N_O-F complex near the a-HfO2/a-In2O3 interface, 5.5 Å from interface 1 on the amorphous In2O3 side / HISS (remark: one site in one model; one charge is only metastable; the glass itself may hold the carrier; includes a wider rearrangement of the stack; an unsure charge correction; the same calculation in HSE06 missed its lab check) / ε(+4/+3) − E_VBM, a-In2O3: 3.36 eV